DFT results

Compound & Symmetry & System & Theory & Remark & Workfunction [eV] \\
\hline
NiAs-type VP & - & (10-10) surface, film thickness 8.0 Å & PW91 & - & 4.60 \\
Ni₂B & I4/mcm & (101) surface, film thickness 8.0 Å & vdW-DF-cx & - & 5.02 \\
Sn₂GeTe₂Se₄ & - & two-dimensional structure & HSE06+D3(BJ) & doubtful: this k-mesh is coarse for a metal & 5.24 \\
TaW & - & (010) surface slab, thickness ≈ 12 Å, indexed as {110} in the underlying cubic cell, Mo substituted for the outermost Ta & DFT (LDA) & - & 4.84 \\
NiAl & - & (110) surface slab, roughly 8 Å in thickness, outermost Al sites occupied by Ga & DFT-PBEsol & - & 4.85 \\
TaSe2 & - & Y substituting for Ta in a sheet, 8.33% Y & DFT-PBE & - & 5.49 \\
Fe₄Co & C2/m & (100) surface, film thickness 10.4 Å & DFT-PBEsol & doubtful & 4.69 \\
WMoTe4 & - & P substituting for Te (site 2 of 4) in a sheet, 12.5% P & DFT-r2SCAN & doubtful & 4.81 \\